crystal	symmetry	functional	E$_{form}$ [eV/atom]
orthorhombic CrK$_3$H$_7$	Fmm2, No. 42	r2SCAN	-0.24